Computed values

rev-vdW-DF2 run on solid Os(C16H20) (C16H20 has SMILES CC(C)(c1ccc[cH-]1)C(C)(C)c1ccc[cH-]1), molecular crystal, space group P21/c, Z = 12 in the primitive cell, hypothetical structure based on the Ru analogue finished: volumetric mass density = 2.122 g/cm3, unique-axis lattice constant = 32.518 angstrom
PBEsol run on NiSi [Pnma, No. 62], random distribution of Cl on the Si sublattice, c = 3.1/100 per lattice site, or 6% relative to Si sites only finished: mass per unit volume = 6.03 g/cm3, relative volume difference from the pristine crystal with the same number of sites (uncertain by 0.5 percentage points or more) = 1.5 %
PBEsol run on amorphous Ti36Si24O40, melt-quenched (remark: its elements have begun to separate, so it may depend on the cell's size; a learned potential made the glass) finished: gravimetric density = 3.87 g/cm3
r2SCAN+rVV10 run on Sr-doped wurtzite Zn₀.₆₇Mg₀.₃₃O with Sr on 16.7% of cation sites, relaxed lattice parameters and positions (zero stress), one Zn₂₄Mg₁₆Sr₈O₄₈ SQS, no configurational averaging finished: mass per unit volume = 4.619 g/cm3, effective polar phonon frequency perpendicular to c = 383 cm^-1, ω_eff,∥ of the polar phonons (∥ c) = 364 cm^-1